{"formula": "HO–Si(NH)–O–Si–H surface dimer under +0.5% strain", "xc": "DFT-PBE", "strain and steric energy penalty [eV per dimer]": 0.65, "ionization energy [eV]": 4.29}